Calculated properties

monoclinic ZrO2 (P21/c), La on Zr's site next to Si on Zr's site, charge 0, spin 1/2, about C1 symmetry by r2SCAN on HSE06 geometries (remark: a lower, rearranged state exists) -> net spin on all the La atoms 0.01 electrons, net spin on all the O atoms 1.02 electrons, net spin on all the Si atoms 0.00 electrons, net spin on all the Zr atoms -0.02 electrons
A-lanthanum oxide, vacancy–Si complex (V_La–Si_La), spin-1/2 center with charge -1 and roughly C1 symmetry by PBEsol on HSE06 geometries (remark: this charge is never the stable one) -> net spin on all the La atoms -0.01 electrons, net spin on all the O atoms 1.01 electrons, net spin on all the Si atoms 0.00 electrons